At the GGA-PBEsol level, the band of the O-H stretch of weakly hydrogen-bonded OH bonded to Si (the higher in wavenumber of 2 such; 2 modes per cell) at the reacting site before the step O-SiMe3* + BCl3 → O-BCl2* + SiMe3Cl (earlier: SiMe3(NMe2) binds at O-H and loses NMe2 as HNMe2) on α-cristobalite SiO2(101) with 4.9 single silanols per nm² (1.6 nm² cell) (remark: not checked against measurements) shows an absolute IR intensity A per cell (E-field perpendicular to the surface) of 0.4 km/mol.